Calculated properties

TaNb2W4Mo (space group R-3m) was studied in DFT-PBEsol, where its ΔE_f equals -0.06 eV per atom.